Simulation summary

Crystal & Symmetry & Case & Method & Remark & Density of states within about 0.4 eV of the Fermi level [states/eV per atom] \\
\hline
Pd3CuAgSb & Pm & - & HSE06 & - & 0.296 \\
ZrTi$_{2}$N$_{3}$ & P-3m1 & - & r2SCAN+SOC & - & 0.378 \\
YZr$_{2}$Ga$_{9}$ & P4/mmm & neutral zirconium vacancy (VZr), calculated in a cell of 24 atoms & r2SCAN+SOC & doubtful & 0.350 \\
ScZnGa$_{5}$ & P4/mmm & - & LDA & - & 0.358 \\